transfer of a N(CH3)2 ligand from adsorbed Al(N(CH3)2)2(Cp) to the Al-terminated NiAl(100) surface, leaving Al(N(CH3)2)(Cp)* | harmonic transition-state theory on rev-vdW-DF2 (remark: this method missed its lab check on barriers) | reactive sticking coefficient at 300 °C (log10) 0.0
reaction Hf(CH3)(NH3)Cp2* → Hf(CH3)(NH2)Cp2* + H* on Hf/N-terminated HfN(100) | optB88-vdW//rev-vdW-DF2 (remark: this method puts whole depositions too far uphill) | energy of reaction with all species adsorbed separately -2.30 eV
Ta(NtBu)(NEt2)3 adsorbed on chlorinated rutile TiO2(110), with 2.6 terminal Cl and 2.6 bridging Cl per nm², adsorbed without dissociation, 0.44/nm² | r2SCAN+rVV10 (remark: the gap nearly closes, so it's sensitive to the cell and method) | min. nonbonded d(H···Ti), H in adsorbate, Ti in surface 2.93 Å | largest change in Ta–N bond distance upon adsorption 0.017 Å
GaAlSb2 (P-4m2, #115), chromium substituting for gallium (CrGa), ordered alloy | DD-RSH-CAM (remark: this method missed its lab check) | highest stable charge q 0.00 e | lowest stable net charge -1 e
single Al atom adsorbed on monolayer 1T-HfS2 | transition-state theory on rev-vdW-DF2 with r2SCAN+rVV10's prefactor (remark: the same calculation in r2SCAN+rVV10 missed its lab check on barriers; only a scale, as the barrier is under 3 kT) | single-path hopping rate in the most favourable direction at 400 °C 2.6e+11 s⁻¹
fluorite ceric oxide, bismuth-for-cerium substitution | r2SCAN with HSE06 band edges (remark: spin-orbit coupling matters here, and is left out; r2SCAN misplaces the host's 4f levels; the host's gap may be too narrow; this method missed its lab check) | ε(+1/-1) − Ev 1.35 eV | Ec − ε(+1/-1) 2.28 eV
cubic Sc2O3, hydrogen–fluorine defect pair (H_i–F_O), charge 0, C1 symmetry, atom: the defect's F, with 4 Sc and 1 O as neighbours | r²SCAN | on-site IFC along the stiffest principal axis (rest of the lattice fixed) 10.2 eV/Å² | on-site force constant along the intermediate principal axis (all other atoms fixed) 6.20 eV/Å² | smallest eigenvalue of the on-site force-constant matrix with all other atoms held fixed 3.31 eV/Å²
hexagonal La2O3 (P-3m1), Al on La's site next to N on O's site, charge 0, spin 1/2, on the O site with 6 La at a mean 2.73 Å, about Cs symmetry, nucleus: O with 4 La at 2.34 to 2.41 Å, 3.0 Å from the atom with the most spin, mean of 2 alike | r2SCAN on HSE06 geometries (remark: this charge is never the stable one) | ¹⁷O nuclear quadrupole coupling e²Qq/h 0.29 MHz | spin density integrated over the atom's Voronoi cell 0.005 electrons
anatase TiO2 with 1 Gd for Ti and 1 interstitial H in 8 formula units, lowest arrangement found, stress-free, space group P1, the ideal anatase cell's axes a ≤ b | LDA (remark: the same calculation in r2SCAN+rVV10 missed its lab check; the cell is polar, so this may be a frozen ferroelectric's response) | Δε_soft/ε_ion along c 0.19
(CH3)2NNH2 adsorbed on Ir(111) precovered with 7.8 CO per nm², 1.03 nm² cell | rev-vdW-DF2 (remark: this method missed its lab check on clean surfaces; the layer rearranges into a higher form than its reference, and a lower one may exist) | adsorbate binding energy (negative = attractive) -1.21 eV | change in E_ads with respect to the pristine surface (positive = less strongly bound) 0.63 eV
IrSi (Pnma), dissolved Na, rich limits set by the pure elements or spontaneous vacancies, ignoring other compounds | PBEsol on r2SCAN geometries (remark: not checked against measurements) | equilibrium activation energy for diffusion by the interstitial mechanism, relative to its most stable site (Ir-rich limit) 2.77 eV | equilibrium activation energy for diffusion by the interstitial mechanism, relative to its most stable site (Si-rich limit) 4.17 eV
WSe2, W primary knock-on atom (PKA), 2H phase, Se coordination 6, 150 atoms, 0 K, r2SCAN+rVV10 a and c, Miller-Bravais recoil direction [0.69 0.31 -1 -0.51], 31° from the nearest bond, impact parameter 1.3 Å relative to the Se atom 2.2 Å ahead, one trajectory, recoil energy 27.1 eV | r²SCAN (remark: not checked against measurements) | max. PE over trajectory frames (perfect lattice taken as zero) 19.91 eV